DFT results

rev-vdW-DF2 predicts that Ni(acac)2 adsorbed on Ni/Si-terminated NiSi(111) precovered with 1.3 acac per nm² (1.54 nm² cell, acac: acetylacetonate) (remark: this method missed its lab check on clean surfaces; it binds differently on the clean surface) has a change in adsorption energy relative to the clean surface (positive = weaker binding) of 0.70 eV.

RPBE//rev-vdW-DF2 predicts that H2 on the (110) surface of molybdenum precovered with 4.5 N(CH3)2 species per nm² (A = 1.12 nm²) (remark: the same calculation in rev-vdW-DF2 missed its lab check on clean surfaces; it may split as it lands; it binds differently on the clean surface) has a change in adsorption energy relative to the clean surface (positive = weaker binding) of 0.23 eV.

optB88-vdW//rev-vdW-DF2 predicts that HF on the (0001) surface of ruthenium precovered with 9.8 oxygen atoms per nm² (A = 1.02 nm²) (remark: the same calculation in rev-vdW-DF2 missed its lab check on clean surfaces; it binds differently on the clean surface) has a change in adsorption energy relative to the clean surface (positive = weaker binding) of -0.25 eV.

RPBE//rev-vdW-DF2 predicts that CO adsorbed on Co/Si-terminated CoSi(100) precovered with 3.8 CO per nm² (1.56 nm² cell) (remark: the same calculation in rev-vdW-DF2 missed its lab check on clean surfaces; the clean surface's cell may differ in width) has a change in adsorption energy relative to the clean surface (positive = weaker binding) of 0.03 eV.

RPBE//rev-vdW-DF2 gives adsorbed Al(CH3)3 on an Al3Sc(111) surface terminated by aluminum and scandium and already carrying 2.5 acetylacetonate ligands per square nanometer (2.03 nm² cell, acac: acetylacetonate) (remark: the same calculation in rev-vdW-DF2 missed its lab check on clean surfaces; the layer rearranges into a higher form than its reference, and a lower one may exist; the clean surface's cell may differ in width) a change in adsorption energy relative to the clean surface (positive = weaker binding) of 0.55 eV.

optB88-vdW//rev-vdW-DF2 predicts that MoF6 adsorbed on Si-terminated tetragonal MoSi2(112) precovered with 16.9 Si per nm² (1.24 nm² cell) (remark: the same calculation in rev-vdW-DF2 missed its lab check on clean surfaces; the layer rearranges into a lower form than its reference; a ligand has nearly left the adsorbed molecule; the layer has a lower arrangement that the search missed) has a change in adsorption energy relative to the clean surface (positive = weaker binding) of 0.18 eV.

r2SCAN+rVV10//rev-vdW-DF2 predicts that atomic Cl adsorbed on Si-terminated CoSi2(111) precovered with 2.0 Co(Cp) per nm² (A = 1.49 nm²) (remark: the same calculation in rev-vdW-DF2 missed its lab check on clean surfaces; the clean surface's cell may differ in width) has a change in adsorption energy relative to the clean surface (positive = weaker binding) of -0.32 eV.

optB88-vdW//rev-vdW-DF2 predicts that atomic H adsorbed on Al/Ni-terminated NiAl(110) precovered with 3.7 (Cp) per nm² (A = 1.64 nm²) (remark: the same calculation in rev-vdW-DF2 missed its lab check on clean surfaces; the clean surface's cell may differ in width) has a change in adsorption energy relative to the clean surface (positive = weaker binding) of 0.03 eV.

r2SCAN+rVV10//rev-vdW-DF2 gives RhCp(CO)2 adsorbed on Rh(111) precovered with 5.1 H per nm² (A = 1.57 nm²) (remark: the same calculation in rev-vdW-DF2 missed its lab check on clean surfaces; it may split as it lands; the slab's lower magnetic state isn't used) a change in adsorption energy relative to the clean surface (positive = weaker binding) of 0.02 eV.

optB88-vdW//rev-vdW-DF2 gives Al(CH3)3 on Al-terminated theta-phase CuAl2(001) with a preadsorbed CH3 density of 6.8 × 10¹⁴ cm⁻² (A = 1.46 nm²) (remark: the same calculation in rev-vdW-DF2 missed its lab check on clean surfaces; the surface itself rearranges; it binds differently on the clean surface) a change in adsorption energy relative to the clean surface (positive = weaker binding) of 0.38 eV.

r2SCAN+rVV10//rev-vdW-DF2 predicts that a RuF3 adsorbate on Al-terminated RuAl(100) bearing 4.7 I atoms nm⁻² (A = 1.07 nm²) (remark: the same calculation in rev-vdW-DF2 missed its lab check on clean surfaces; an adsorbed state may be short-lived) has a change in adsorption energy relative to the clean surface (positive = weaker binding) of -0.39 eV.

rev-vdW-DF2 predicts that O(ads) on Ir(111) predosed with O to 7.4 atoms per nm² (A = 1.61 nm²) (remark: this method missed its lab check on clean surfaces; the clean surface's cell may differ in width) has a change in adsorption energy relative to the clean surface (positive = weaker binding) of 0.70 eV.